Within PBEsol+DMFT, the (110) Pt5NiCu4 surface in P4/mmm (3.8 Å thick film) is found to have a largest persistent d-electron local moment in the paramagnet of 0.671 μB, a largest instantaneous d-shell moment m_inst of 1.072 μB and a ratio of the quasiparticle effective mass to the band mass of 1.379.
Within PBEsol+DMFT, Sn_Al (14-fold site) in FeAl2 in Fd-3m (1/16 substitution) is found to have a largest persistent d-electron local moment in the paramagnet of 0.370 μB and a largest instantaneous d-shell moment m_inst of 1.705 μB.
Vac_Te^{0} (site 2 of 4) in HfZr2VTe8 in P2/m (supercell size: 24 atoms) was studied in PBEsol+DMFT, where its largest persistent d-electron local moment in the paramagnet equals 2.147 μB and its largest instantaneous d-shell moment m_inst equals 2.625 μB.
Ag2MnSnBr6 in R-3 was studied in PBEsol+DMFT, where its largest persistent d-electron local moment in the paramagnet equals 4.839 μB and its largest instantaneous d-shell moment m_inst equals 4.855 μB.
CrAu8Ag2 in P-1 was studied in PBEsol+DMFT (remark: not the ground state), where its largest persistent d-electron local moment in the paramagnet equals 4.409 μB and its largest instantaneous d-shell moment m_inst equals 4.481 μB.
the (100) FeCo2Pt surface in I-4m2 (3.6 Å thick film) was studied in PBEsol+DMFT, where its largest persistent d-electron local moment in the paramagnet equals 2.897 μB and its largest instantaneous d-shell moment m_inst equals 2.996 μB.
Within PBEsol+DMFT, the (001) Pd2Ni surface in I4/mmm (16.3 Å thick film) is found to have a largest persistent d-electron local moment in the paramagnet of 0.720 μB, a largest instantaneous d-shell moment m_inst of 1.063 μB and a ratio of the quasiparticle effective mass to the band mass of 2.138.
Mg3NiO4 in Pm-3m was studied in PBEsol+DMFT, where its largest persistent d-electron local moment in the paramagnet equals 1.874 μB and its largest instantaneous d-shell moment m_inst equals 1.906 μB.